Computed values

At the HSE level, ordered ScAs₀.₂P₀.₈ (I4/m) shows a computed band gap of 0.00 eV.

According to r²SCAN, Pd2Zn2In (P4/mbm) has an electrons per atom (filled shells, In 5p) of 2.4 and a band centre from the Fermi level (filled shells, In 5p) of -3.63 eV.